DFT results

We ran optB88-vdW//rev-vdW-DF2 on cyclo[CCCHCHCH]* → CCHCHCHC* on Mo(110) (remark: the same calculation in rev-vdW-DF2 missed its lab check) and found that its barrier height from the adsorbed reactant to the transition state is 0.84 eV. We ran optB88-vdW//rev-vdW-DF2 on the reaction TaF* → Ta* + F* on N-terminated ε-TaN(10-11) (remark: this method puts whole depositions too far uphill) and found that its surface reaction energy ΔE, each adsorbate in its own cell is 0.62 eV. We ran r2SCAN-D4//ωB97X-D3(BJ) on the gas-phase dissociative ionization e⁻ + HfCpH → HfH + Cp⁺ + 2 e⁻ (remark: not checked against measurements; a ground state's spin is unsure; a structure keeps a stray imaginary mode) and found that its thermodynamic threshold (T = 0 K) is 12.75 eV. When non-resonant production of the Ag⁺/Cl⁻ ion pair by electron impact on gaseous AgCl is calculated with r2SCAN-D4//ωB97X-D3(BJ) (remark: not checked against measurements), the thermodynamic threshold (T = 0 K) is 7.40 eV. We ran DFT (r2SCAN) on an O atom (bonded to 1 Ga and 3 Zn; 3.22 Å from the defect) at interstitial H (charge +1; as a hydroxyl; nearest metals Ga at 2.4 Å, Zn at 2.5 Å, Zn at 2.6 Å, Ga at 2.8 Å and Zn at 3.1 Å) in amorphous Ga-Zn mixed oxide with a molar Ga-to-Zn ratio of 1:2 (remark: not checked against measurements; a learned potential made the glass; without the cell's charged background, about 0.2 eV higher per unit of positive charge; with the core hole its sign may differ) and found that its initial-state O 1s core-level shift (CLS) from the mean O binding energy in the defect-free film is 0.38 eV and its O 1s binding energy shift in the initial-state approximation, relative to the same atom without the defect is 0.37 eV. When the removal of one surface atom as GaCl3(g) on initially bare GaAs(110), after adsorbing 8.9 Cl per nm² (1.35 nm² cell) is calculated with rev-vdW-DF2//r2SCAN+rVV10 (remark: not checked against measurements; a rebuilt layer, which a real surface needn't reach; an upper bound), the energy of removal at the most favourable site found, using surface ligands where any are needed is 0.82 eV. We ran DFT-PBEsol on the band of the Si-N stretch of NH2 bonded to Si (mixed with the motion of the slab's own bonds; 3 modes per cell) on β-phase Si3N4 (10-10) surface with areal densities of 4.5 NH2/nm² and 4.5 NH/nm² (lateral cell size 1.3 nm²) and found that its average bond length for the stretching mode is 1.738 angstrom. We ran r2SCAN+rVV10//rev-vdW-DF2 on the decomposition of chemisorbed or physisorbed CoH(PF2) to surface-bound Co(PF2) and H on Al/Co-terminated CoAl(110) (remark: this method puts whole depositions too far uphill; the energy of spin polarization is rev-vdW-DF2's; the slab's lower magnetic state isn't used) and found that its surface reaction energy ΔE, each adsorbate in its own cell is -0.11 eV. When NH2* on Ru(0001) with C5H5 preadsorbed at 1.3 nm⁻² (simulation cell of 1.59 nm² in the surface plane) is calculated with rev-vdW-DF2, the shortest adsorbate-to-substrate N–Ru bond distance is 2.12 angstrom and the N–H bond length in the adsorbate is 1.02 angstrom. We ran PBE0-D3(BJ) on the gas-phase reaction WHF5 → WF4 + HF (remark: not checked against measurements) and found that its one-step enthalpy of the transition state relative to the reactants at 298 K is 144.2 kJ/mol and its ΔS‡ (298 K, 1 bar), one step is 10 J/(mol K). When a Zn atom (neighbours O at 1.88, 1.91, 1.98 and 2.22 Å; nearest metal Zn at 2.93 Å; 3.91 Å from the defect) at interstitial H (charge +1; as a hydroxyl; nearest metals Zn at 2.5 Å, Ga at 2.5 Å, In at 2.6 Å, Zn at 2.6 Å and In at 2.9 Å) in amorphous InGaZnO4 (a-InGaZnO4) is calculated with LAK ΔSCF on r2SCAN geometries (remark: not checked against measurements; a learned potential made the glass; includes a lasting rearrangement of the glass; without the cell's charged background, about 0.2 eV higher per unit of positive charge), the ΔBE(Zn 2p) relative to the Zn mean in the defect-free film is -0.07 eV. We ran r2SCAN+rVV10 on OH-terminated MgO(111) (initial bridging hydroxyl density 13.1 nm⁻²) with HF adsorbed at a coverage of 1.1 nm⁻² (lateral cell area of 0.92 nm²) (remark: a rebuilt layer, which a real surface needn't reach) and found that its vacuum potential energy step change from the unmodified surface, relative to the deep-slab potential is 0.46 eV. We ran DFT-PBEsol on a single Ru adatom on one layer of pseudomorphic Pt on W(110) (remark: the same calculation in r2SCAN+rVV10 missed its lab check on metal adatoms; the added element's arrangement is assumed) and found that its energy of adsorption from the free atom (negative for stable adsorption) is -4.849 eV. We ran ωB97M(2)//PBE0-D3(BJ) on the gas-phase reaction Nb(NtBu)(NEt2)3 → Nb(NtBu)(NHEt)(NEt2)2 + C2H4 (remark: not checked against measurements) and found that its one-step enthalpy of the transition state relative to the reactants at 298 K is 268.5 kJ/mol. When the (V_C + V_C) complex in 3C-carborundum (space group F-43m) (3C polytype, charge +1, spin 1/2, about Cs symmetry, nucleus: Si with 4 C at 1.88 to 1.90 Å, 3.06 Å from the atom with the most spin, mean of 2 alike) is calculated with r2SCAN on HSE06 geometries (remark: the isotropic part lacks core polarization), the isotropic hyperfine interaction with the ²⁹Si nucleus is -8.06 MHz and the anisotropic ²⁹Si hyperfine constant b (A∥ = a + 2b) is -1.21 MHz. We ran rev-vdW-DF2 on Ru in place of one Si atom in the top plane of the Si-terminated MnP-type RhSi(011) surface (axes b < a < c) and found that its Ru z-coordinate relative to the top atoms of the clean slab (positive towards vacuum) is 0.37 angstrom, its off-centre displacement of the ruthenium atom is 0.49 angstrom, its shortest Ru–Si distance is 2.39 angstrom, its shortest Ru–Rh distance is 2.52 angstrom, its net Bader charge of Ru is -0.08 e and its largest shift in a host atom's position is 0.18 angstrom. We ran scalar-relativistic r2SCAN on an isolated neutral V–Au atom pair (most stable electronic state found) and found that its E(next) − E(lowest) for the electron configurations found at R = 0.3 Å is 0.54 eV, its E(next) − E(lowest) for the electron configurations found at R = 0.45 Å is 0.34 eV, its E(next) − E(lowest) for the electron configurations found at R = 0.5 Å is 0.47 eV, its E(next) − E(lowest) for the electron configurations found at R = 0.6 Å is 0.51 eV, its E(next) − E(lowest) for the electron configurations found at R = 0.8 Å is 0.97 eV and its E(next) − E(lowest) for the electron configurations found at R = 0.9 Å is 0.94 eV. We ran rev-vdW-DF2 on an ordered monolayer of the thiol C12H10S (R-SH → RS* + ½ H2, R = biphenyl-4-yl) on pristine (100) facet of Cu (molecular coverage 3.94 nm⁻², 2 per periodic cell) (remark: this kind of calculation missed its lab check; without the metal adatoms that real thiolates bind; such changes were mostly too negative) and found that its work function difference (coated minus uncoated) is -1.33 eV. We ran RPBE on off-center C on Al's site in Al3Pt2 (space group P-3m1) (Al(2d) site) (remark: not checked against measurements) and found that its formation energy relative to the most stable C site in the extreme Pt-rich limit, where a native defect has zero formation energy is 0.69 eV, its formation energy relative to the most stable C site in the extreme Al-rich limit, where a native defect has zero formation energy is 3.78 eV and its relative formation energy of C (most stable site = 0) at chemical potentials midway between the two limits is 1.82 eV. When the entrance-channel complex of the gas-phase MoCl4 + HCOOH → Mo(HCOO)Cl3 + HCl protolysis (2S+1 = 3) is calculated with ωB97X-D3(BJ), the Mo–Cl distance (bond broken in the reaction) is 2.29 angstrom, the Mayer bond order of the reaction's scissile Mo–Cl bond is 0.93, the H–O distance (bond broken in the reaction) is 0.99 angstrom, the Mayer bond order of the reaction's scissile H–O bond is 0.89, the molybdenum–oxygen distance for the bond that the reaction forms is 2.24 angstrom and the Mayer bond order of the Mo–O bond formed in the reaction is 0.25. When two adjacent S vacancies on the same face of suspended single-layer 1T-HfS2 is calculated with hybrid DFT (HSE06) (remark: depends on the cell's size; not checked against measurements), the binding energy (positive = bound) for neutral defects is -0.21 eV. We ran B2GP-PLYP-D3(BJ)//ωB97X-D3(BJ) on the gas-phase dissociative ionization e⁻ + MoCl2(PMe3)2 → MoCl(PMe3)2 + Cl⁺ + 2 e⁻ (remark: not checked against measurements; a ground state's spin is unsure) and found that its thermodynamic threshold (T = 0 K) is 17.41 eV. When an O atom (bonded to 3 In at 2.09 to 2.13 Å) in amorphous indium gallium zinc oxide with an atomic ratio of In:Ga:Zn = 5:1:6 (quenched structure 3, no defects) is calculated with r2SCAN with semicore states (remark: such values missed their lab check; a learned potential made the glass), the ¹⁷O QCC (C_Q) is 2.83 MHz. When a Hf atom (in CHCl2HfO2; bonded to 2 O and 2 Cl, and to 2 O of the surface) of the adsorbed product of the step O-HfCl3* + HCOOH → O-HfCl2(O2CH)* + HCl (earlier: HfCl4 binds at O-H and loses Cl as HCl) on α-cristobalite SiO2(101) with 4.9 Q³ silanols/nm² (surface coverage 0.61 nm⁻²) is calculated with r2SCAN ΔSCF on r2SCAN+rVV10 geometries (remark: not checked against measurements; the product may have lower forms; less sure for a transition metal in a compound), the Hf 4f7/2 CLS relative to Hf coordinated to 4 Cl in an isolated HfCl4 molecule is -0.89 eV, the Hf 4f7/2 initial-state shift vs. Hf bound to 4 Cl in HfCl4(g) is -0.36 eV and the Hf 4f7/2 final-state shift (screening part only) vs. Hf bonded to 4 Cl in HfCl4(g) is -0.53 eV. We ran DFT-PBEsol on the band of the bend of SiH bonded to Ru and three Si (the higher in wavenumber of 2 such; one mode per cell) at the reacting site after the step Si-H* + RuCp2 → Si-Ru(C5H5)* + CpH on (2×1)-reconstructed Si(100) surface with each dimer atom capped by a single H (lateral cell size 1.2 nm²) (remark: not checked against measurements; the product may have lower forms; rough, from few k-points) and found that its in-plane infrared intensity Ix + Iy per cell is 560 km/mol. When an isolated neutral O–In atom pair (lowest electronic state found, classical scattering, repulsive part of the potential, O projectile on a stationary In target, lab-frame energy) is calculated with scalar-relativistic r2SCAN (remark: not checked against measurements), the nuclear stopping cross section at 114 eV is 72.9 eV Å², the nuclear stopping cross section at 342 eV is 128 eV Å², the nuclear stopping cross section at 1139 eV is 214 eV Å² and the nuclear stopping cross section at 3418 eV is 292 eV Å². When a C atom (in C3H9AlNO; bonded to H, O and 2 C) of the adsorbed product of the step N-AlMe(OiPr)* + NH3 → N-Al(NH2)(OiPr)* + CH4 (earlier: AlMe2(OiPr) monomer binds at N-H and loses Me as CH4) on AlN(10-10), with one NH2 on each top Al and one H on each top N (coverage 1.08 per nm²) is calculated with HSE06 ΔSCF on r2SCAN+rVV10 geometries (remark: not checked against measurements; the product may have lower forms), the C 1s core-level shift with respect to C bound to H, O and 2 C in gas-phase dimethylaluminum isopropoxide is -0.94 eV. We ran r2SCAN-D4//ωB97X-D3(BJ) on the Co(CO)4⁺ + Co(CO)4⁻ channel in electron-impact dissociation of gas-phase Co2(CO)8 (remark: not checked against measurements; a ground state's spin is unsure) and found that its thermodynamic threshold (T = 0 K) is 6.38 eV. When a 5-atom Bi cluster on bare tetragonal W2N(001), of the β-Mo2N type (unreacted with the surface) is calculated with RPBE (remark: the same calculation in r2SCAN+rVV10 missed its lab check; a much lower form may have been missed; the surface is metastable, as it has a lower form), the energy of the heaped or upright form less the flat-lying form is 3.36 eV. We ran DFT (r2SCAN) on an added hydrogen atom in amorphous WN (1.03, 2.33 and 2.40 Å from nearby nitrogen atoms, at one cell's lowest-energy site) (remark: a learned potential made the glass) and found that its net Bader charge of the hydrogen atom is 0.46 e, its approximate partial atomic volume of hydrogen is 0.0 Å^3 and its largest displacement of any host atom (here N) is 0.31 angstrom. We ran LAK on CdPt5As (space group P4/mmm) (r²SCAN geometry) and found that its Sharvin conductance per unit area through the (001) plane is 0.431 ×10¹⁵ S/m², its Sharvin conductance per unit area through the (100) plane is 0.473 ×10¹⁵ S/m², its Sharvin conductance per unit area through the (110) plane is 0.474 ×10¹⁵ S/m², its Sharvin conductance per unit area through the (101) plane is 0.480 ×10¹⁵ S/m² and its Sharvin conductance per unit area through the (111) plane is 0.481 ×10¹⁵ S/m². We ran transition-state theory on rev-vdW-DF2//r2SCAN+rVV10 on the reaction CoCp2 → C10H9Co* + H* (by C-H scission; CoCp2 = bis(cyclopentadienyl)cobalt) at a full inhibitor layer of bis(dimethylamino)dimethylsilane (bound by SiMe2(NMe2)2 → SiC6H17N2* + ½ H2; 0.7 per nm²) on clean (0001) surface of cobalt (lateral cell area 1.47 nm², under 10 Pa of gas) (remark: not checked against measurements; assumes that the H is carried off; its electronic state is in doubt; with estimated vibrations) and found that its log10 of the site-normalized net reaction rate in s⁻¹ at 150 °C, with competing channels neglected is 4.3, its log10 of the site-normalized net reaction rate in s⁻¹ at 250 °C, with competing channels neglected is 4.2 and its log10 of the site-normalized net reaction rate in s⁻¹ at 350 °C, with competing channels neglected is 4.2.